| crystal | functional | interface distance d_int [Å] |
|---|---|---|
| Ni(001) on ZnGa2O4(001) (spinel structure) | r²SCAN+rVV10 | 1.60 |
| HfO2(100) (polar orthorhombic hafnia structure)/V(110) interface | r²SCAN+rVV10 | 1.32 |